SOGGA gives the (110) surface of PtCu2Al (F-43m) (4.2 Å film) an E_vac − EF of 4.7 eV.

DFT (PBEsol) gives a (11-20)-oriented Ba2In6Sn surface (P-3m1, No. 164) (13.5-Å-thick slab) an E_vac − EF of 3.8 eV.

OFR2 predicts that a (110)-oriented WIr2In surface (P4/mmm, No. 123) (16.1-Å-thick slab) has an E_vac − EF of 4.6 eV.

hybrid DFT (HSE06) predicts that a (010)-oriented NbMo5 surface (C2/m, No. 12) (4.5-Å-thick slab) has an E_vac − EF of 4.4 eV.

r2SCAN+SOC predicts that the (100) surface of Ca2Pt2Sn (Immm) (4.4 Å film) has an E_vac − EF of 3.3 eV.

hybrid DFT (HSE06) predicts that the (100) surface of TiVC (I-4m2) (8.2 Å film) has an E_vac − EF of 3.7 eV.

DFT (PBEsol) gives the (100) surface of Sc2Ti2Sn2O (I4/mmm) (10.3 Å film) an E_vac − EF of 3.7 eV.

DFT (PBEsol) predicts that the (010) surface of Zr2ZnAl (Amm2) (6.7 Å film) has an E_vac − EF of 3.5 eV.